Calculated properties

Q: What does r²SCAN give for the (111) cubic CoAl surface (Pm-3m) (asymmetric Al/Co-terminated (1×1) slab, 16.3 Å thick, cut across a 0.81 Å interlayer gap and relaxed) (remark: r2SCAN probably overstates the clean faces' magnetism)?
A: The work function φ (on the side cut with Al outermost) is 4.7 eV and the work function φ (on the side cut with Co outermost) is 3.9 eV.

Task: estimate the GGA-PBEsol result for the (221) CoSi2 surface (CaF2 type, unreconstructed, vicinal of (111), intact Si-Co-Si terrace layer, 3rd lowest-energy edge (PBEsol, midpoint μ), min. CN = 4 at Co, ΔN_Si = −1 per period vs. bulk + terraces) (remark: not checked against measurements).
Answer: work function φ 4.7 eV

Task: estimate the RPBE result for Rh(111) under 3% of biaxial tension.
Answer: work function φ 4.9 eV

Q: What does r²SCAN give for cleavage along a (111) plane decorated with H interstitials in cubic Al (Fm-3m) (1.61 H atoms/nm² (1 per 9 primitive surface cells), charge-neutral supercell, cleaved between atomic layers 2.30 Å apart, H on the relaxed cleavage surface)?
A: The work function φ (of the face with H) is 4.0 eV.

Q: What does rev-vdW-DF2 give for the (211) surface of Al3Ti (I4/mmm) (outer planes as cut: Ti/Al/Al/Al at depths of 0.0/0.4/0.8/1.3 Å, axes: 3.8 × 3.8 × 8.6 Å) (remark: not checked against measurements)?
A: The work function φ is 3.8 eV.

Q: What does rev-vdW-DF2 give for the (102) orthorhombic RhSi surface (Pnma) (outer planes as cut: Rh/Si/RhSi/Si at depths of 0.0/0.6/0.9/1.3 Å, axes: 5.6 × 3.1 × 6.4 Å) (remark: not checked against measurements)?
A: The work function φ is 5.0 eV.

Q: What does optB88-vdW//rev-vdW-DF2 give for the (331) surface of NiSi2 (Fm-3m) (outer planes as cut: Ni/Si/Si/Ni at depths of 0.0/0.3/0.9/1.2 Å) (remark: not checked against measurements)?
A: The work function φ is 4.9 eV.
When NiSi2 (Fm-3m) is measured, the work function is 5.03 eV.

Q: What does rev-vdW-DF2 give for the (103) surface of Al3Ta (I4/mmm) (outer planes as cut: Al/Al/Al/Ta at depths of 0.0/0.6/1.1/1.7 Å, axes: 3.8 × 3.8 × 8.6 Å) (remark: not checked against measurements)?
A: The work function φ is 4.0 eV.
Experimentally, Al3Ta (phase not stated) has a work function of 3 eV (1500 K, approximate).

Q: What does GGA-PBEsol give for W(110) under 3% of biaxial compression?
A: The work function φ is 5.0 eV.

Q: What does optB88-vdW//rev-vdW-DF2 give for the (301) surface of CuAl2 (I4/mcm) (outer planes as cut: Al/Al/Cu/Al at depths of 0.0/0.1/0.5/0.9 Å, axes: 6.0 × 6.0 × 4.9 Å) (remark: not checked against measurements)?
A: The work function φ is 4.3 eV.

Task: estimate the RPBE//rev-vdW-DF2 result for the (111) surface of CuAl (C2/m) (outer planes as cut: Al2/Cu/AlCu/Cu at depths of 0.0/0.8/1.1/1.4 Å, axes: 12.1 × 4.1 × 6.9 Å) (remark: not checked against measurements).
Answer: work function φ 4.3 eV

Task: estimate the GGA-PBEsol result for a coherently strained 2 ML Pt overlayer on Ru(0001) (remark: the added element's arrangement is assumed).
Answer: work function φ 5.8 eV